| Formula | Space group | Method | Computed direct gap Eg,dir [eV] |
|---|---|---|---|
| CaPS3 | R-3 | rev-vdW-DF2 | 2.727 |